DFT results

Ti2SiGe (Pmmm) / GGA-PBEsol / volume 14.9 Å3/atom